First-principles data

r²SCAN + SOC predicts that YFeSn3 (space group Amm2, no. 38) has a MCA constant of 0.13 MJ/m³ and a magnetic anisotropy ΔE of 0.096 meV per magnetic atom. r²SCAN + SOC gives Ti3Co4Sn (space group P4/mmm, no. 123) a MCA constant of 0.040 MJ/m³, a magnetic anisotropy ΔE of 0.0069 meV per magnetic atom, an anisotropy field of 0.24 T, a magnetic hardness parameter κ of 0.53 and an upper limit of the energy product of 36 kJ/m³. r²SCAN + SOC gives FeNi3Pd4 (space group C2/m, no. 12) a MCA constant of 0.22 MJ/m³, a magnetic anisotropy ΔE of 0.036 meV per magnetic atom, an anisotropy field of 0.69 T, a magnetic hardness parameter κ of 0.65 and an upper limit of the energy product of 129 kJ/m³. r²SCAN + SOC gives Ni9Cu2Zn (space group P4/mmm, no. 123) a MCA constant of 0.013 MJ/m³ and a magnetic anisotropy ΔE of 0.0012 meV per magnetic atom. r²SCAN + SOC gives Rh5CuZn4 (space group P4/mmm, no. 123) a MCA constant of 0.88 MJ/m³ and a magnetic anisotropy ΔE of 0.36 meV per magnetic atom. r²SCAN + SOC gives Co3Ni2 (space group P4/mmm, no. 123) a MCA constant of 0.50 MJ/m³, a magnetic anisotropy ΔE of 0.033 meV per magnetic atom, an anisotropy field of 0.82 T, a magnetic hardness parameter κ of 0.52 and an upper limit of the energy product of 464 kJ/m³. r²SCAN + SOC gives L12 MnZn3 a MCA constant of 0.44 MJ/m³ and a magnetic anisotropy ΔE of 0.15 meV per magnetic atom. r²SCAN + SOC gives V4Mn3Ga (space group Pmmm, no. 47) a MCA constant of 0.0004 MJ/m³ and a magnetic anisotropy ΔE of 0.00 meV per magnetic atom.